## FeCoNi, (001) film, about 11 Å thick (on the ordered crystal's own axes)
HSE06 hybrid DFT results
theoretical bandgap: 0.00 eV

## Ru2CsAsP (space group Cmcm, No. 63)
BEEF-vdW results
theoretical bandgap: 0.00 eV

## Ga6YCa2, slab model of the (10-10) surface, about 13 Å thick ({11-20} on the underlying hexagonal axes)
HSE12s+SOC results
theoretical bandgap: 0.00 eV

## Cu3CaSi4O12 (space group Im-3, No. 204)
r2SCAN meta-GGA results
theoretical bandgap: 1.72 eV

## Al4AuPd, slab model of the (101) surface, about 14 Å thick ({111} on the underlying cubic axes), with Sn for the outermost Al
DFT (PBEsol) results
theoretical bandgap: 0.00 eV

## YLaO4 (space group Cm, No. 8)
HISS results
remark: doubtful: the k-points may have missed a band edge, or a crossing of bands
theoretical bandgap: 6.54 eV

## (100)-oriented SnAuCu surface (space group I4/mmm, No. 139), 8.2 Å film
HSE03 results
theoretical bandgap: 0.00 eV

## (110)-oriented Al3CuNi4 surface (space group P4/mmm, No. 123), 8.1 Å film
HSE06 hybrid DFT results
theoretical bandgap: 0.00 eV

## (010)-oriented TaMg2N3 surface (space group C2/m, No. 12), 4.6 Å film
WC results
theoretical bandgap: 0.00 eV

## In2CuSbSe2 (space group F222, No. 22)
HSE06 hybrid DFT results
theoretical bandgap: 0.24 eV

## TaNi4Al5 (space group P4/mmm), (110) surface, 8.0 Å film
HSE06 hybrid DFT results
theoretical bandgap: 0.00 eV

## (100)-oriented AlIn4PAs4 surface (space group I-4m2, No. 119), 6.3 Å film
r2SCAN meta-GGA results
theoretical bandgap: 0.66 eV

## Zn2TiMg, slab model of the (110) surface, about 9 Å thick, with Cd for the outermost Mg
r2SCAN meta-GGA results
theoretical bandgap: 0.00 eV

## Cd4HgSSe4 (space group Imm2)
HSE06 hybrid DFT results
theoretical bandgap: 1.18 eV

## (100)-oriented Zn2CdSTe2 surface (space group Imm2, No. 44), 12.6 Å film
HSE06 hybrid DFT results
theoretical bandgap: 2.22 eV

## RbBrF2 (space group R-3m), (11-20) surface, 6.8 Å film
HSE06 hybrid DFT results
theoretical bandgap: 4.62 eV

## Sn3O4 (space group Pbam), (100) surface, 10.9 Å film
HSE06 hybrid DFT results
theoretical bandgap: 1.63 eV
expt.: bulk Sn3O4 (phase not stated): optical gap 2.73 eV (microwave-hydrothermal flower-like microspheres)

## Al3Ag4, slab model of the (100) surface, about 11 Å thick ({211} on the underlying cubic axes), with Hg for the outermost Ag
HSE12s results
theoretical bandgap: 0.00 eV

## WIr2Ga (space group P4/mmm), (110) surface, 4.0 Å film
HSEsol+SOC results
theoretical bandgap: 0.00 eV

## Ti4WRu3 (space group P4/mmm), (110) surface, 10.8 Å film
HSE06 hybrid DFT results
theoretical bandgap: 0.00 eV

## (100)-oriented AgAu8Pd2 surface (space group C2/m, No. 12), 14.0 Å film
SG4 results
theoretical bandgap: 0.00 eV

## InZnGeAs3 (space group Cm, No. 8)
HSE06 hybrid DFT results
remark: doubtful
theoretical bandgap: 0.25 eV

## (110)-oriented In5NiRh4 surface (space group P4/mmm, No. 123), 6.6 Å film
HSE06 hybrid DFT results
theoretical bandgap: 0.00 eV

## (100)-oriented Pd2Ca2Sr surface (space group P4/mbm, No. 127), 3.9 Å film
HSE06 hybrid DFT results
theoretical bandgap: 0.00 eV